Simulation summary

Within r2SCAN meta-GGA, an O atom (bonded to 3 In; to 4 In without the defect; 3.51 Å from the defect) at an O vacancy with one H 2.7 Å away (charge -1; as H on metal; the missing O was bonded to 2 In and 1 Ga; the metals nearest to the vacant site are In at 1.5 Å, Ga at 1.7 Å, In at 2.9 Å, Zn at 3.2 Å and In at 3.3 Å) in amorphous In-Ga-Zn oxide (In:Ga:Zn = 3:1:1) (remark: such values missed their lab check; a learned potential made the glass; metals trap two of the electrons, and in HSE06 such forms are almost never as stable as charge +1; includes a lasting rearrangement of the glass) is found to have a ¹⁷O quadrupolar coupling constant C_Q of 3.81 MHz and an asymmetry parameter η of the electric field gradient tensor of 0.42.